Computed values

Within HSE06-D3(BJ)//r²SCAN+rVV10, the reaction O-H* + Mo(cht)(CO)3 → O-Mo(CO)3(cht·H)* (Mo(cht)(CO)3 = tricarbonyl(cycloheptatriene)molybdenum) at a full inhibitor layer of bis(dimethylamino)dimethylsilane (bound by SiMe2(NMe2)2 + H* → SiC4H12N* + C2H7N; 2.1 per nm²) on a-SiO2 (4.1 OH/nm²) (supercell area of 1.45 nm²) (remark: not checked against measurements; one patch of a glass that a learned potential made; the slab has a lower form) is found to have a transition-state energy referenced to the reactants at infinite separation of 1.11 eV, an activation energy from the adsorbed state of 1.99 eV, a shift of the transition-state energy by the inhibitor, inhibited less uninhibited surface, each at its best site of 1.13 eV and a ΔE_rxn (separated reactants → adsorbed products) of 0.44 eV.